Computed values

r²SCAN+rVV10 predicts that trigonal RbNaTaBr₆ in P-31c has an other spins edge below the valence band top of 2.44 eV and an other spins edge above the conduction band bottom of 0.42 eV.
r²SCAN+U predicts that trigonal LiPbUCl₆ in P-31c has an other spins edge below the valence band top of 2.48 eV and an other spins edge above the conduction band bottom of 0.20 eV.
r2SCAN predicts that monoclinic EuAsO₂I in P2₁/m has an other spins edge below the valence band top of 2.76 eV and an other spins edge above the conduction band bottom of 0.02 eV.
r2SCAN gives cubic AlCr₅S₈ in F-43m an other spins edge below the valence band top of 1.48 eV and an other spins edge above the conduction band bottom of 0.14 eV.
r2SCAN predicts that cubic InMo₄S₈ in F-43m has an other spins edge below the valence band top of 0.09 eV and an other spins edge above the conduction band bottom of 0.87 eV.
r²SCAN+U predicts that KPbPuCl6 in P42nm has an other spins edge below the valence band top of 1.21 eV and an other spins edge above the conduction band bottom of 1.56 eV.
r²SCAN+U gives monoclinic Li₂CrV₃O₈ in C2/c an other spins edge below the valence band top of 0.89 eV and an other spins edge above the conduction band bottom of 0.67 eV.
r²SCAN+U predicts that tetragonal Rb₂CuCl₄·2H₂O in P4₂/mnm has an other spins edge below the valence band top of 0.35 eV and an other spins edge above the conduction band bottom of 3.35 eV.